Formula, System, Method, Remark, Result
the reactant complex of the gas-phase ligand exchange MoI4 + Al(CH3)3 → Mo(CH3)I3 + Al(CH3)2I, triplet, r2SCAN-D4//ωB97X-D3(BJ), not checked against measurements, 298 K enthalpy referenced to the isolated reactants -18.3 kJ/mol
first transition state (TS1) for HF₂⁻ attack on Si(OH)₂F-OSi(OH)₃ (a cluster representing SiO₂) leading to Si–O bond rupture in water, "3 further explicit waters, etchant at 1 mol/L, associative path; at this point: Si-F forms and H transfer", B3LYP-D4/C-PCM, -, Si–O distance to the leaving group 1.619 Å; abs(ν_imag) 195 1/cm; interatomic distance r(Si-F) for the developing bond 2.243 Å; forming bond–leaving group bond angle 85 deg
octahedral-to-trigonal-bipyramidal conversion [GaF₂(OH)(H₂O)₃] → [GaF₂(OH)(H₂O)₂] in water (both S = 0), balanced by liquid water, PBE0-D3(BJ)/SMD//B3LYP-D4 with no outer waters, not checked against measurements, standard Gibbs energy difference (products − reactants) at 25 °C -13.7 kJ/mol
outward diffusion of H at the Rh(110) surface, "1.6 H atoms/nm², from its most stable site up to 2.15 Å deep to that on the surface", rev-vdW-DF2, -, overall energy barrier without zero-point correction 0.04 eV; shift in activation energy due to zero-point vibrations 0.03 eV; frequency factor at 300 °C 7.6e+12 s⁻¹
monoclinic ZrO2(010) between TiN(001) electrodes with 5.5 more O per nm², Zr atom (bonded to 6 O at 2.05 to 2.15 Å; 3.5 Å from the defect's centre; 3.4 Å into the monoclinic ZrO2(010) from the electrode's outer plane) at La on Zr's site (2.8 Å into the monoclinic ZrO2(010) from the electrode's outer plane) in a stack, r2SCAN ΔSCF, "atoms' shifts narrowly missed their lab check; one small model of the interface; includes a wider rearrangement of the stack; a final state screened by an electron from the metal, up to 1 eV under the poorly screened one; the oxide's binding energies are probably too high", Zr 3d XPS binding energy difference (solid vs. Fermi level minus gas-phase ZrF₄ vs. vacuum level) -9.13 eV
one added water molecule (whole or as two hydroxyls) in amorphous InGaZnO4 (cooled at 270 K/ps), "at a site beside a void where it rests at charge 0 as two hydroxyls, with O bonded to Zn at 2.00 Å, Zn at 2.06 Å, Ga at 2.11 Å, and O bonded to Zn at 2.06 Å, In at 2.11 Å, Fermi level at the conduction band minimum, against water vapour", HSE06 (relaxed in HSE06), "a learned potential made the glass; not checked against measurements, and a related check on crystals missed; without dispersion; one site in one model", "E_form, charge state 0 -1.13 eV"
O-vacancy defect near the Hf₀.₅Zr₀.₅O₂(100) (orthorhombic)/SiO₂ (amorphous) interface, "5.7 Å into the orthorhombic Hf0.5Zr0.5O2 from interface 2, at a site bonded to 2 Hf + 1 Zr", HSE06, one site in one model; this method missed its lab check; includes rebonding, configuration-coordinate difference ΔQ between the 0 and -2 charge states 7.2 amu^½ Å
"Hf(NEtMe)4 adsorbed on hydroxylated bixbyite Y2O3(111), with 3.1 bridging OH per nm²", "coverage 0.52 per nm², reacted: HfC12H33N4 (with H from the surface, on O and Y)", r2SCAN+rVV10, not checked against measurements; other products may be lower, E_ads for reactive adsorption from the gas phase (negative if exothermic) -2.33 eV
first transition state in the aqueous cleavage of the Ti-N bond of Ti(OH)3-NHTi(OH)3 (a cluster model of the oxidised surface of a nitride of Ti) by acetic acid, "3 further explicit waters, etchant at 1 mol/L, a path on which the metal first binds the new group; at this point: Ti-O forms", ωB97M-V/SMD//B3LYP-D4, -, bond order (Wiberg) of the Ti–N linkage to the departing fragment 0.50; IAO charge on the central Ti atom 1.43 e; IAO partial charge of the leaving nitrogen atom -0.95 e; Wiberg bond order (WBO) of the forming titanium–oxygen bond 0.05
"interstitial O in a metal/insulator/metal stack of amorphous SiO₂ between Ru(0001) electrodes, with 1.1 more O per nm²", "1.2 Å from the electrode's outer plane at interface 1, 10.5×10¹³ per cm²", HSE06, one site in one model; run without spin; only its sign was checked against measurements, "ΔΦe, positive for increasing effective work function 0.06 eV"
SiH3SiH2 adsorbed on Ru(0001) precovered with 11.8 O per nm², 1.02 nm² cell, rev-vdW-DF2, -, total net Bader charge summed over the adsorbate atoms 0.37 e; Δφ on adsorption -0.63 eV; upper end of the adsorbate's harmonic vibrational spectrum 2192 1/cm
gas-phase dissociative ionization e⁻ + CH2OMe → CH3OCH⁺ + H + 2 e⁻, parent molecule: methoxymethyl radical, PBE0-D3(BJ)//ωB97X-D3(BJ), not checked against measurements, thermodynamic threshold energy at 0 K 11.67 eV